First-principles data

| compound | space group | functional | direct optical absorption onset E_onset at 1 μm⁻¹ [eV] | calculated onset energy in excess of the band gap Eg [eV] | direct optical absorption onset E_onset at 10 μm⁻¹ [eV] | absorption coefficient at 589 nm from direct transitions [per μm] | ideal solar cell efficiency η (thickness L = 0.5 μm, direct absorption) [%] |
|---|---|---|---|---|---|---|---|
| C26H22N4O10Zn2 | P-1 | r2SCAN+rVV10 shifted to the HSE06 gap | 3.82 | 0.02 | 3.92 | 0.00 | 0.2 |
| Tl6PbCl8 | R-3 | r2SCAN+rVV10 shifted to the HSE06 gap | 4.12 | 0.06 | 4.19 | 0.00 | 0.0 |
| P2-sodium cobalt oxide | - | r2SCAN+U shifted to the HSE06 gap | 4.16 | 0.12 | 4.44 | 0.00 | 0.0 |
| C14H18N3OP | Cmc21 | r2SCAN+rVV10 shifted to the HSE06 gap | 4.48 | 0.18 | 4.69 | 0.00 | 0.0 |